First-principles data

LAK on r2SCAN geometries predicts that hexagonal ZnO (P63mc) in which Ga substitutes for 2.08% of the Zn (dopant concentration 8.8×10²⁰ cm⁻³) (non-SOC calculation, ordered array of neutral impurities, host at its undoped r2SCAN lattice constants) (remark: not checked against measurements) has a number of free electrons donated by each dopant atom of 1. HSE06 on r2SCAN geometries gives heavily tellurium-doped germanium (Fd-3m, 3.12% of sites substituted, 1.4×10²¹ cm⁻³) (periodic arrangement of neutral dopant atoms, undoped bulk r2SCAN cell dimensions, without spin-orbit coupling, E_CBM evaluated at L) (remark: not checked against measurements) a number of free electrons donated by each dopant atom of 2. LAK on r2SCAN geometries gives Sb-substituted 3C-SiC (F-43m, 1.56% of the Si sublattice, dopant concentration 7.6×10²⁰ cm⁻³) (non-SOC calculation, ordered array of neutral impurities, host at its undoped r2SCAN lattice constants) (remark: not checked against measurements) a number of free electrons donated by each dopant atom of 1. LAK on r2SCAN geometries gives In2O3 (Ia-3) doped on In sites at an atomic ratio Mo/(Mo + In) = 6.25% (1.9×10²¹ cm⁻³) (ordered array of neutral impurities, 6 nearest-neighbor O, pure host's r2SCAN lattice, local symmetry -3, spin-orbit coupling neglected) (remark: not checked against measurements; another form is close in energy, and other methods may prefer it; one dopant per cell can't show mixed charge states; dopant states pin the Fermi level, so the carrier count is an estimate) a number of free electrons donated by each dopant atom of 0.06.